the study of a defect (r2SCAN, against HSE06's band edges) predicts that phosphorus incorporated on the silicon sublattice (PSi) in pyrite-type SiN2 has a defect formation energy for a midgap Fermi level, minimized over the allowed atomic chemical potentials of 1.71 eV.
the study of a defect (r2SCAN, against HSE06's band edges) gives B on P's site in beta-ZnP2 (space group P21/c) a defect formation energy for a midgap Fermi level, minimized over the allowed atomic chemical potentials of 1.61 eV.